a parallel bilayer of WS2 midway between AbA BcB and AbA CaC stacking, sites lettered from the bottom, anions in capitals by RPA@PBEsol on r2SCAN+rVV10 geometries (remark: not checked against measurements; sensitive to the layer spacing, which this method didn't relax) → total energy relative to the AbA BcB configuration 12.81 meV per unit cell
gaseous tris(dimethylamido)(methyl)tin (SnMe(NMe2)3), C atom (bonded to 3 H and Sn), isolated molecule by HSE06 ΔSCF on r2SCAN+rVV10 geometries → C 1s ionization potential (IP, relative to vacuum, aligned to one experimental line) 289.99 eV, C 1s binding energy shift relative to C bonded to 4 H in gas-phase CH<sub>4</sub> -0.85 eV
gaseous GaMeEt⁻, singlet, anion of: ethyl(methyl)gallium by ωB97X-D3(BJ) → Hirshfeld charge on Ga -0.19 e, sum of Hirshfeld atomic charges over the CH3 ligand -0.39 e, Hirshfeld fragment charge of C2H5 -0.42 e
Hf5NiSb3 (space group P63/mcm), r2SCAN structure by PBEsol → G/A (ballistic) across (0001) 0.658 ×10¹⁵ S/m², G/A (ballistic) across (10-10) 0.267 ×10¹⁵ S/m², G/A (ballistic) across (11-20) 0.268 ×10¹⁵ S/m², G/A (ballistic) across (10-11) 0.546 ×10¹⁵ S/m²
aqueous speciation reaction [TaO(OH)<sub>3</sub>(H<sub>2</sub>O)<sub>2</sub>] + NH<sub>3</sub> = [TaO(NH<sub>3</sub>)(OH)<sub>3</sub>(H<sub>2</sub>O)] + H<sub>2</sub>O by DLPNO-CCSD(T)/CBS//B3LYP-D4 plus ωB97M-V/SMD solvation with no outer waters (remark: not checked against measurements, and ωB97M-V/SMD's mean absolute error on binding constants is 8.1 log units) → log K<sub>eq</sub> at 25 °C 3.9
second intermediate in the aqueous cleavage of the Si-N bond of Si(NH2)2(OH)-NHSiH3 (a cluster model of silicon nitride) by acetic acid, 3 further explicit waters, etchant at 1 mol/L, associative path; at this point: adduct by B3LYP-D4/C-PCM → interatomic distance r(Si-N) for the bond to the departing group 1.738 Å
gas-phase reaction YCl3(OMe2) → YCl3 + Me2O by a collision-limit estimate on r2SCAN-D4//PBE0-D3(BJ) (remark: not checked against measurements) → log10 k<sub>∞</sub> (s⁻¹), upper bound, 200 °C 2.7, log10 k<sub>∞</sub> (s⁻¹), upper bound, 300 °C 5.2, log10 k<sub>∞</sub> (s⁻¹), upper bound, 400 °C 7.0
*CH<sub>3</sub>C(CH<sub>3</sub>)O → *CH<sub>3</sub>CCH<sub>3</sub> + *O on the N/Ti-terminated TiN(100) facet by r2SCAN+rVV10//rev-vdW-DF2 (remark: not checked against measurements) → ΔE<sub>rxn</sub> (species adsorbed separately) 0.43 eV
antipolar orthorhombic (Pbca) ZrO2 with Ge on 6.25% of the cation sites, with the dopants filling adjacent cation planes in turn, normal to the polar phase's c axis, fully relaxed Zr<sub>30</sub>Ge<sub>2</sub>O<sub>64</sub> supercell by PBEsol (remark: not checked against measurements) → total energy relative to the ferroelectric orthorhombic phase (Pca21) 19.9 meV per formula unit
the gas-phase ligand exchange GeH4 + AlCl3 → GeH3Cl + AlHCl2 by PBE0-D3(BJ)//ωB97X-D3(BJ) (remark: not checked against measurements; the saddle lies below the separated products) → enthalpy of activation at 298 K (singlet pathway, from separated reactants) 67.3 kJ/mol
clean, unfunctionalized surface of amorphous Al<sub>2</sub>O<sub>3</sub>, reaction MoCl5 → MoCl4* + Cl* at a full inhibitor layer of (dimethylamino)trimethylsilane (bound by SiMe3(NMe2) → SiC4H12N* + CH3*; 0.9 per nm²), A = 1.11 nm², P = 10 Pa by transition-state theory on rev-vdW-DF2//r2SCAN+rVV10 (remark: not checked against measurements; an unconfirmed saddle; one patch of a glass that a learned potential made; with estimated vibrations) → Arrhenius activation energy of the reaction from the adsorbed state at 400 °C 0.61 eV, log10 of the forward rate constant from the adsorbed state (s⁻¹) at 400 °C 8.7, log10 k<sub>r</sub> (reverse reaction, k<sub>r</sub> in s⁻¹) at 400 °C 8.5, log₁₀ of the forward reaction rate per surface site (s⁻¹) at 400 °C, back reaction ignored 3.3
cyclo[CCHCHCHCH](ads) on NbSi<sub>2</sub>(10-12), Si-terminated by rev-vdW-DF2 (remark: the surface itself rearranges) → d<sub>min</sub>(C–Si), adsorbate C to surface Si 1.85 Å, d<sub>min</sub>(C–Nb), adsorbate C to surface Nb 2.36 Å, maximum C-C bond length within the adsorbate 1.44 Å, C-H bond length of the adsorbed species 1.09 Å